First-principles data

* β-YF3, Cd_Y: the study of a defect (r²SCAN, along one configuration coordinate) width of the defect's emission band at half its height, at 300 K 1.00 eV, defect's Huang-Rhys factor 48.9
* C5H7ON3S·3H2O (space group P-1), Si_C: the study of a defect (r²SCAN+rVV10, along one configuration coordinate) width of the defect's emission band at half its height, at 300 K 0.63 eV, defect's Huang-Rhys factor 3.7
* Cd2SnSiAs4 (space group I-4), Fe_Si: the study of a defect (r²SCAN+rVV10, along one configuration coordinate) width of the defect's emission band at half its height, at 300 K 0.18 eV
* Ag2HgGeSe2S2 (space group C2), Pb on Se's site: the study of a defect (r²SCAN+rVV10, along one configuration coordinate) width of the defect's emission band at half its height, at 300 K 0.30 eV, defect's Huang-Rhys factor 38.0